Tersoff (force field) predicts that SiGe in R-3m (+3% biaxial strain in the (11-20) plane) has a lowest Γ-point phonon frequency excluding acoustic modes (imaginary reported as negative) of 83.41 1/cm.

r2SCAN+rVV10 predicts that trigonal WHfSe₂Te₂ in P3m1, trigonal has a lowest Γ-point phonon frequency excluding acoustic modes (imaginary reported as negative) of 17.97 1/cm.

r2SCAN meta-GGA predicts that tetragonal GaNa₂F₅ in P4/mmm, tetragonal has a lowest Γ-point phonon frequency excluding acoustic modes (imaginary reported as negative) of -118.0 1/cm, an ε∞ (isotropic average) of 1.820, a polarization-averaged long-wavelength refractive index of 1.349 and a double refraction (ne − no) of 0.023.

optPBE-vdW predicts that rhombohedral CoV₃Hf₂ in R3̄m, rhombohedral has a lowest Γ-point phonon frequency excluding acoustic modes (imaginary reported as negative) of 100.2 1/cm.

PET-MAD-S 1.6+D3(BJ) (machine-learned potential) predicts that ScZn3AlO6 in R3m has a lowest Γ-point phonon frequency excluding acoustic modes (imaginary reported as negative) of 60.73 1/cm, a Tr(κL)/3 at 300 K of 21.87 W/m·K, a lattice thermal conductivity perpendicular to the c axis at 300 K of 27.35 W/m·K, a c-axis phonon thermal conductivity κph at T = 300 K of 10.91 W/m·K and an average lattice thermal conductivity of the isotopically pure crystal at 300 K of 23.10 W/m·K.

r2SCAN meta-GGA gives K2EuCdBiSb in I212121 a lowest Γ-point phonon frequency excluding acoustic modes (imaginary reported as negative) of 44.87 1/cm.

SevenNet-0 (machine-learned potential) predicts that monoclinic In₂TlCsCl₄ in P2/m, monoclinic has a lowest Γ-point phonon frequency excluding acoustic modes (imaginary reported as negative) of -39.76 1/cm.

r2SCAN meta-GGA gives cubic Rh₃NiRu₄P₄ in P4̄3m, cubic a lowest Γ-point phonon frequency excluding acoustic modes (imaginary reported as negative) of 74.71 1/cm.